Calculated properties

| Crystal | Symmetry | Functional | Remark | E_f [eV atom⁻¹] |
|---|---|---|---|---|
| BaSeS | Cmcm | PET-OMat-S+D3(BJ) (machine-learned potential) | - | -1.4 |
| Cr5Ti3 | Im-3m | optB88-vdW | doubtful: it includes the strain energy of another functional's geometry | 0.1 |